DFT results

DFT-r2SCAN predicts that SrZnAsH (P3m1) has a nearest neighbours (Zn–H) of 1.71 Å, a nearest neighbours (Sr–H) of 2.47 Å and a nearest neighbours (Zn–As) of 2.49 Å.

r2SCAN+rVV10 predicts that orthorhombic Ca6SbSe4 (Cmcm) has a nearest neighbours (Ca–Se) of 2.87 Å and a nearest neighbours (Ca–Sb) of 3.13 Å.